Q: What does r2SCAN meta-GGA give for a near-interfacial Hf atom occupying one Si site in a stack of SiO₂ on the polar planes of 4H-SiC (2.5 Å into the amorphous SiO2 from interface 2, the C face, (000-1), of 4H-SiC against SiO2, at a site bonded to 1 C + 3 O) (remark: one site in one model; includes a wider rearrangement of the stack; its rebonding leaves an atom further out short of a bond; the same calculation in HSE06 missed its lab check)?
A: The defect level (+1/-1) above E_V of 4H-SiC is 1.02 eV and the defect level (-1/-2) above E_V of 4H-SiC is 2.16 eV.

Q: What does TASK give for C_i near the Al₂O₃/4H-SiC(0001) interface (0.5 Å deep in amorphous Al₂O₃, counted from interface 2 (C face (0001̄) of 4H-SiC), coordinated by 1 C and 3 Si at charge +2, by 2 Al, 1 C and 1 Si at charge -4) (remark: one site in one model; a metastable level in HSE06; includes a wider rearrangement of the stack; its depth differs with its charge; the same calculation in HSE06 missed its lab check)?
A: The defect level (+2/+1) above E_V of 4H-SiC is 0.84 eV and the defect level (+1/0) above E_V of 4H-SiC is 0.15 eV.